Simulation summary

Q: What does LAK on r2SCAN geometries give for an O atom (bonded to 2 Ga and 1 Zn; 3.28 Å from the defect) at an O vacancy (charge 0; the missing O was bonded to 1 In and 2 Ga; nearest metals Ga at 1.6 Å, Ga at 1.8 Å, In at 2.3 Å, Zn at 2.9 Å and Zn at 3.0 Å) in amorphous InGaZnO4 (remark: such values missed their lab check; a learned potential made the glass)?
A: The ¹⁷O QCC (C_Q) is 4.33 MHz.